formula	case	theory	remark	defect-induced gain in Bader electrons of the electrode	atoms-in-molecules (AIM) net charge on the carbon atom [e]
interstitial C in a stack of monoclinic HfO2(010) between TiN(001) electrodes with 7.5 more O per nm²	0.7 Å from the electrode's outer plane at interface 1, 9.4×10¹³ per cm²	DFT-HSE06	one site in one model	0.77	0.92